Computed values

Crystal  Space group  Functional  Result
C18H9BF10N2  P-1  r²SCAN+rVV10  first-neighbor distance r(H–N) 1.01 Å; first-neighbor distance r(C–H) 1.08 Å; first-neighbor distance r(H–B) 1.22 Å; first-neighbor distance r(C–N) 1.32 Å; first-neighbor distance r(C–F) 1.33 Å; minimum C–C interatomic distance 1.37 Å
Ta4MnGe  P4/mcc  r²SCAN  number of 5d electrons per tantalum atom in filled states 4.0; centroid of the occupied Ta 5d PDOS (EF = 0) -2.16 eV; number of 3d electrons per manganese atom in filled states 5.7; centroid of the occupied Mn 3d PDOS (EF = 0) -2.31 eV; number of 4s electrons per germanium atom in filled states 1.3; centroid of the occupied Ge 4s PDOS (EF = 0) -9.84 eV
CeGdSe4S2  Amm2  HSE  calculated electronic band gap 0.00 eV
Ti4RhC2S  P-6m2  r²SCAN  first-neighbor distance r(Ti–C) 2.14 Å; first-neighbor distance r(Ti–S) 2.48 Å; first-neighbor distance r(Ti–Rh) 2.67 Å
Fe4Pd5Cu  P4/mmm  r²SCAN  number of 3d electrons per iron atom in filled states 6.5; centroid of the occupied Fe 3d PDOS (EF = 0) -3.26 eV; number of 4d electrons per palladium atom in filled states 9.3; centroid of the occupied Pd 4d PDOS (EF = 0) -3.38 eV; number of 3d electrons per copper atom in filled states 9.8; centroid of the occupied Cu 3d PDOS (EF = 0) -2.27 eV
SbS8Cl3  P-1  r²SCAN+rVV10  rigidity modulus 6.0 GPa; elastic modulus 15.2 GPa; Poisson's ratio σ 0.26; D_calc 2.56 g/cm3; modulus of hydrostatic compression 10.5 GPa; universal anisotropy 0.45
Sc2MgAu4Ga  R-3m  r²SCAN  imaginary dielectric function ε2 (interband only) at 3 eV 11; imaginary dielectric function ε2 (interband only) at 5 eV 7.9
PdV3O9  C2/c  HSE  highest Pd on-site moment magnitude within atom-centered spheres 0.59 Bohr magnetons
Rb3NdHo2Te6  C2/m  r²SCAN+rVV10  E(VB) − E(VB−1) 0.00 eV
Zr2OsSi2  P4/mbm  r²SCAN  DOS(EF) 0.30 per eV per atom
HfAs2O7  P2_1/c  r²SCAN  CBM effective mass 0.59 m₀
Sr2Rh3AuSn4  P-4m2  r²SCAN  formation energy -0.62 eV per atom